First-principles data

DFT-PBE run on TaAsCl, sheet finished: frequency of the lowest Γ-point optical mode (negative values denote imaginary frequencies) = 93.87 cm^-1
DFT (LDA) run on NaBiHf2O6 (R3, rhombohedral), at 4 gigapascals finished: calculated energy band gap = 2.9 eV
DFT-PBEsol run on RbLaAsCl (R3m, rhombohedral), (0001) in-plane biaxial strain of -0.5% finished: V/N = 33 Å³ per atom
GFN1-xTB (tight binding) run on W6Mo (R-3, rhombohedral), (0001) in-plane biaxial strain of +4.5% finished: strain energy = 88.20 meV per atom, mean in-plane normal stress in the tension-positive convention = 15.82 GPa
PET-OMat-S+D3(BJ) (machine-learned potential) run on Li4Cl3Br (C2/m, monoclinic), (010) in-plane biaxial strain of -1.2% finished: strain energy = 1.169 meV per atom, mean in-plane normal stress in the tension-positive convention = -0.944 GPa
DFT-PBEsol run on GeSi7 (P-43m, cubic) finished: calculated minimum direct band gap = 0.307 eV
PBE+D3(BJ) run on In3GaTeSe3 (P3m1, trigonal) finished: formation energy per atom = -0.4 eV/atom
DFT-r2SCAN run on SrCaHfZrO6 (F-43m, cubic), at 6 gigapascals finished: effective mass of electrons = 0.50 m_0